First-principles data

compound & space group & functional & result \\
\hline
Ag$_5$TiS$_4$ & P$\bar{1}$, No. 2 & r²SCAN+rVV10 & density 6.46 g/cm3; E$_{compound}$ − E$_{competing}$ phases 49 meV atom⁻¹; cohesive energy 3.78 eV/atom \\
CoPd$_6$AuSe$_4$S$_4$(210) surface & P$\bar{4}$, No. 81 & DFT-PBEsol & E$_{surf}$ 0.7 J/m2 \\